When a dilute Rh solute in MoGe2 (space group Pnma) is calculated with DFT (r2SCAN), the heat of solution of Rh is 0.07 eV, the heat of solution of Rh at saturation is 1.19 eV and the change of volume by one atom of Rh is 0.2 Å³.